First-principles data

Calculations on LiMnF4 [P21/c] (at 300 K) with r2SCAN+U yield a lattice thermal conductivity κ_L of an individual 100 nm crystallite along the a axis of 2.2 W m-1 K-1, a single-grain lattice thermal conductivity κ_l (b axis, 100 nm grain) of 2.5 W m-1 K-1 and an intragrain lattice thermal conductivity along c for a grain size of 100 nm of 3.1 W m-1 K-1.